First-principles data

Calculations on Sn2Au3Ag3 (No. 187) with GGA-PBEsol yield a volume of 18.3 Å^3/atom.

With LDA, we obtain for an atomically thin sheet of HfSeTe (+4.8% biaxial strain in its plane) (remark: without LO-TO splitting) a highest Γ-point phonon frequency of 192 cm-1.